Calculated properties

compound  space group  functional  result
C2H6ClN5  P212121  r²SCAN+rVV10  conduction-band effective mass along a 2.9 m_e; effective mass of electrons along the crystallographic b axis 43 m_e
Cs2PbI4  C2/m  r²SCAN+rVV10  effective mass of electrons along the crystallographic b axis 0.23 m_e; conduction-band effective mass along a 1.1 m_e; effective electron mass along c* 43 m_e
Nb8O3(PO4)(P2O7)7  P1  r²SCAN  electron effective mass at 3° from the a axis 3.1 m_e; m_e* at 12° from the (010) plane normal 9.4 m_e; effective electron mass at 7° to the ab-plane normal 24 m_e
CsTm5Te8  C2/m  r²SCAN+rVV10  effective mass of electrons along the crystallographic b axis 0.20 m_e; effective electron mass at 25° to the ab-plane normal 0.90 m_e; electron effective mass at 3° from [10−1] 1.3 m_e